GaAs(110) (F$\bar{4}$3m)/BaSnO$_3$(100) (Pm$\bar{3}$m) interface, lattice match 3 by r2SCAN+rVV10 with HSE06 band edges => VBO (GaAs − BaSnO$_3$) 2.56 eV, CBO (GaAs − BaSnO$_3$) 1.28 eV
ScCl$_3$(0001) (R$\bar{3}$)/SnSe$_2$(0001) (P$\bar{3}$m1) interface by r2SCAN+rVV10 with HSE06 band edges => VBO (ScCl$_3$ − SnSe$_2$) -2.54 eV, CBO (ScCl$_3$ − SnSe$_2$) 1.35 eV